Computed values

Task: estimate the DD-r2SCANH with spin-orbit coupling result for orthorhombic ZnSr2P2 (space group Pmmn).
Answer: computed VBM–CBM gap 1.32 eV

Q: What does r2SCAN+rVV10 give for PdPS (space group Pbcn)?
A: The computed VBM–CBM gap is 1.03 eV.
When it is measured, the band gap is 1.4 eV (single crystal, 300 to 450 K, thermal gap, twice the activation energy, resistivity vs temperature).

Task: estimate the GW (G0W0 from r2SCAN) result for monoclinic GaZnAgS3 (space group Cm).
Answer: computed VBM–CBM gap 2.10 eV

Q: What does DD-r2SCANH with spin-orbit coupling give for 3R-copper indium oxide?
A: The computed VBM–CBM gap is 2.23 eV.